DFT results

Within PBEsol, neutral antisite silicon on the germanium sublattice (SiGe) in GeSi₃ [Pmm2] (Si-rich limit, 32-atom supercell under +1% (100) biaxial strain ({110} of the parent cubic lattice)) is found to have a ΔEf of 0.02 eV. Neutral antisite carbon on the germanium sublattice (CGe) (site 3 of 7) in Ge₇C [P3m1] (32-atom cell, C-rich growth conditions) was studied in PBEsol, where its ΔEf equals 2.32 eV. Within PET-OMat-S (machine-learned potential), a neutral N interstitial in Sc4InN5 [R-3m] (30-atom cell, from the pure elements) is found to have a ΔEf of 3.20 eV. A neutral sulfur-site vacancy (VS) in MoTaS₂Se₂ [P6̄m2] (24-atom supercell, elemental reference states) was studied in PBE+D3(BJ), where its ΔEf equals 3.23 eV. Within MACE-MPA-0+D3(BJ) (machine-learned potential), a neutral W interstitial in W2S3Se [P3m1] (under +1% of biaxial strain in the (0001) plane, 24-atom cell, from the pure elements) (remark: doubtful: the cells may differ in a second way, such as a distortion that only some of them made, so their differences needn't come from the stated change) is found to have a ΔEf of 2.86 eV. A neutral germanium-site vacancy (VGe) in B20 RuGe (32-atom cell, Ge-rich growth conditions) was studied in AM05 (remark: doubtful: it includes the strain energy of another functional's geometry), where its ΔEf equals 3.19 eV. Neutral antisite arsenic on the phosphorus sublattice (AsP) (site 3 of 4) in Ga₅P₄As [Cm] (30-atom supercell, elemental reference states) was studied in PBE (remark: doubtful: it includes the strain energy of another functional's geometry), where its ΔEf equals 0.36 eV. A neutral Li interstitial in Sc2AlN3 [Immm] (30-atom cell, from the pure elements) was studied in PET-OMat-S (machine-learned potential), where its ΔEf equals 2.36 eV.